ordered Si$_{0.5}$Sn$_{0.5}$ (space group #221); MACE-MPA-0 (machine-learned potential); total-energy difference E − E_P-3m1 313.3 meV/atom
titanium(IV) sulfide (TiS$_2$) (space group #164), (0001) in-plane biaxial strain of -1.2%; r2SCAN+rVV10; mean density of states in a window of roughly ±0.2 eV centred on E$_F$ 0.070 states/eV per atom; strain energy 3.685 meV/atom; average of the two in-plane principal stresses (tension taken as positive) -2.237 GPa